silver gold tin sulfide (Ag$_2$AuSnS$_4$) (space group I$\bar{4}$2m, No. 121); r²SCAN; electric field gradient V$_{zz}$ at Ag -2.83 ×10²¹ V/m²; η$_Q$(Ag) 0.00; electric field gradient V$_{zz}$ at Sn 0.48 ×10²¹ V/m²; η$_Q$(Sn) 0.00; electric field gradient V$_{zz}$ at S 9.99 ×10²¹ V/m²; η$_Q$(S) 0.61
thallium scandium chromium telluride (Tl$_3$Sc$_2$CrTe$_6$) (space group C2/m, No. 12); r2SCAN+rVV10; Cr NQCC (absolute value) 1.70 MHz; highest-frequency Cr NQR line 0.904 MHz
barium dysprosium osmium oxide (Ba$_2$DyOsO$_6$) (space group Fm$\bar{3}$m, No. 225); r²SCAN; m$_e$* 0.76 m₀
K2Hg3Sn2S8 (space group Aea2); r2SCAN+rVV10 shifted to the HSE06 gap; calculated absorption edge offset above E$_g$ 0.91 eV; optical absorption edge at 10 μm⁻¹ (direct transitions only) 3.47 eV; α$_{direct}$ at λ = 589 nm 0.00 per μm; ideal solar cell efficiency η (thickness L = 0.5 μm, direct absorption) 3.1 %